Simulation summary

BaMg2PbSn in P4/nmm by phonons alone in PBEsol, at 300 K, with spin-orbit coupling -> resistivity due to phonon scattering at 300 K, calculated with spin-orbit interaction 32.49 micro-ohm cm, conduction-electron mean free path at 300 K with spin-orbit effects included 11.1 nm
Li2PtH2 in #139 by phonons alone in PBEsol, at 300 K, with spin-orbit coupling -> resistivity due to phonon scattering at 300 K, calculated with spin-orbit interaction 7.50 micro-ohm cm, conduction-electron mean free path at 300 K with spin-orbit effects included 39.5 nm